Compound, System, Theory, Remark, "Cl 2p3/2 binding energy (referenced to the Fermi level, calibrated to one measured line) [eV]"
Ru(0001) surface with a 1/4 ML p(2×2) oxygen adlayer in hcp hollow sites, "Cl atom (in Cl2Ge; bonded to Ge) of reacted GeCl4 (split into Cl2Ge (on O and Ru) and 2 × Cl (on Ru)), adsorption density 0.99 nm⁻²", PBEsol ΔSCF on r²SCAN+rVV10 geometries, "its lab check passed, but had no case like this; other products may be lower", 198.51